[r2SCAN] TiC (Fm-3m), Zn migration by the vacancy mechanism, on C's site, paired with a vacancy of C (remark: this method missed its lab check): diffusion activation energy at constant vacancy concentration = 2.76 eV
[RPBE on r2SCAN geometries] Ta2N (P-31m), vacancy-mediated tin diffusion, substituting for Ta, as a complex with a vacant Ta site (remark: the same calculation in r2SCAN missed its lab check): diffusion activation energy at constant vacancy concentration = 3.20 eV
[RPBE on r2SCAN geometries] WSi2 (I4/mmm), vacancy-mediated silver diffusion, substituting for Si, as a complex with a vacant Si site (remark: the same calculation in r2SCAN missed its lab check; may not be converged with the cell's size): diffusion activation energy at constant vacancy concentration = 0.84 eV
[optB86b-vdW on r2SCAN geometries] Ta2C (P-3m1), vacancy-mediated cobalt diffusion, substituting for Ta, as a complex with a vacant Ta site (remark: the same calculation in r2SCAN missed its lab check): diffusion activation energy at constant vacancy concentration = 2.20 eV
[r2SCAN] MoP (P-6m2), vacancy-mediated cobalt diffusion, substituting for P, as a complex with a vacant P site (remark: this method missed its lab check; an upper bound): diffusion activation energy at constant vacancy concentration = 1.84 eV
[optB86b-vdW on r2SCAN geometries] Al2Cu (I4/mcm), vacancy-mediated magnesium diffusion, substituting for Al, as a complex with a vacant Al site (remark: the same calculation in r2SCAN missed its lab check; an upper bound): diffusion activation energy at constant vacancy concentration = 0.44 eV
[RPBE on r2SCAN geometries] TiSi2 (Fddd), vacancy-mediated nickel diffusion, substitutional on the Ti site, paired with V_Ti, lattice parameters a < b < c (remark: the same calculation in r2SCAN missed its lab check; an upper bound; may be too low, as another hop didn't converge): diffusion activation energy at constant vacancy concentration = 3.40 eV
[PBEsol on r2SCAN geometries] Ti2N (P42/mnm), Au migration by the vacancy mechanism, on Ti's site, paired with a vacancy of Ti (remark: the same calculation in r2SCAN missed its lab check): diffusion activation energy at constant vacancy concentration = 0.89 eV
[r2SCAN] NiSi (Pnma), vacancy-mediated yttrium diffusion, at a Ni lattice site with a paired Ni vacancy, cell axes ordered b < a < c (remark: this method missed its lab check): diffusion activation energy at constant vacancy concentration = 0.53 eV
[r2SCAN] Al3Ti (I4/mmm), vacancy-mediated silver diffusion, substituting for Al, as a complex with a vacant Al site (remark: this method missed its lab check): diffusion activation energy at constant vacancy concentration = 0.91 eV
[RPBE on r2SCAN geometries] ZrN (Fm-3m), vacancy-mediated lithium diffusion, substituting for Zr, as a complex with a vacant Zr site (remark: the same calculation in r2SCAN missed its lab check): diffusion activation energy at constant vacancy concentration = 3.15 eV
[RPBE on r2SCAN geometries] HfN (Fm-3m), vacancy-mediated silver diffusion, substituting for N, as a complex with a vacant N site (remark: the same calculation in r2SCAN missed its lab check): diffusion activation energy at constant vacancy concentration = 2.83 eV
[PBEsol on r2SCAN geometries] TaSi2 (P6222), vacancy-mediated nickel diffusion, substituting for Ta, as a complex with a vacant Ta site (remark: the same calculation in r2SCAN missed its lab check; an upper bound): diffusion activation energy at constant vacancy concentration = 5.11 eV
[optB86b-vdW on r2SCAN geometries] RuAl (Pm-3m), Mo migration by the vacancy mechanism, on Al's site, paired with a vacancy of Al (remark: the same calculation in r2SCAN missed its lab check; the vacancy wasn't relaxed in its final electronic state): diffusion activation energy at constant vacancy concentration = 3.86 eV
[r2SCAN] TaC (Fm-3m), Ge migration by the vacancy mechanism, on C's site, paired with a vacancy of C (remark: this method missed its lab check): diffusion activation energy at constant vacancy concentration = 3.73 eV
[PBEsol on r2SCAN geometries] TaN (P-6m2), vacancy-mediated silver diffusion, substituting for Ta, as a complex with a vacant Ta site (remark: the same calculation in r2SCAN missed its lab check): diffusion activation energy at constant vacancy concentration = 2.52 eV
[PBEsol on r2SCAN geometries] TiN (Fm-3m), vacancy-mediated ruthenium diffusion, substituting for Ti, as a complex with a vacant Ti site (remark: the same calculation in r2SCAN missed its lab check): diffusion activation energy at constant vacancy concentration = 3.42 eV
[PBEsol on r2SCAN geometries] MoSi2 (I4/mmm), Au migration by the vacancy mechanism, on Mo's site, paired with a vacancy of Mo (remark: the same calculation in r2SCAN missed its lab check; may not be converged with the cell's size; an upper bound): diffusion activation energy at constant vacancy concentration = 5.83 eV
[PBEsol on r2SCAN geometries] NbB2 (P6/mmm), Ru migration by the vacancy mechanism, on Nb's site, paired with a vacancy of Nb (remark: the same calculation in r2SCAN missed its lab check; an upper bound; a lower path may be missing): diffusion activation energy at constant vacancy concentration = 5.01 eV
[PBEsol on r2SCAN geometries] ZrB2 (P6/mmm), vacancy-mediated aluminum diffusion, substituting for Zr, as a complex with a vacant Zr site (remark: the same calculation in r2SCAN missed its lab check; may not be converged with the cell's size): diffusion activation energy at constant vacancy concentration = 5.09 eV
[r2SCAN] HfB2 (P6/mmm), vacancy-mediated copper diffusion, substituting for Hf, as a complex with a vacant Hf site (remark: this method missed its lab check; may not be converged with the cell's size; an upper bound): diffusion activation energy at constant vacancy concentration = 4.68 eV
[RPBE on r2SCAN geometries] Ti5Si3 (P63/mcm), vacancy-mediated cobalt diffusion, substituting for Ti, as a complex with a vacant Ti site (remark: the same calculation in r2SCAN missed its lab check): diffusion activation energy at constant vacancy concentration = 2.39 eV
[PBEsol on r2SCAN geometries] AlNi (Pm-3m), vacancy-mediated iron diffusion, substituting for Ni, as a complex with a vacant Ni site (remark: the same calculation in r2SCAN missed its lab check; an upper bound): diffusion activation energy at constant vacancy concentration = 2.92 eV
[r2SCAN] TiAlN2 (I41/amd), Co migration by the vacancy mechanism, an ordered alloy, on N's site, paired with a vacancy of N (remark: this method missed its lab check; a lower path may be missing): diffusion activation energy at constant vacancy concentration = 2.46 eV